Calculated properties

When TiCrTlCl6 (C2/c, #15) is calculated with r²SCAN+U+rVV10, the magnitude of the spin contribution to the chromium magnetic moment in the presence of SOC is 3.44 Bohr magnetons, the magnitude of the spin contribution to the titanium magnetic moment in the presence of SOC is 0.84 Bohr magnetons and the total spin magnetization with SOC is 5.00 μB per formula unit.
We ran hybrid DFT (HSE06) on RhCuNaF6 (P42nm, #102) and found that its calculated energy gap is 3.21 eV.
When Mn3Ta2Zr (P4/mmm, #123) is calculated with DFT (r2SCAN), the plasma energy is 4.47 eV, the √⟨v_F²⟩ is 4.35 ×10⁵ m/s, the figure of merit ρ_0λ is 12.8 ×10⁻¹⁶ Ω m², the ω_p,min is 4.00 eV, the maximum plasma frequency is 4.70 eV and the resistivity–mean free path product along the best axis is 12.0 ×10⁻¹⁶ Ω m².
We ran DFT (r2SCAN) on Pt2LaGe3 (I4/mmm, #139) and found that its Re ε_r at 633 nm wavelength is 1.7 and its imaginary part of the dielectric function at 633 nm is 15.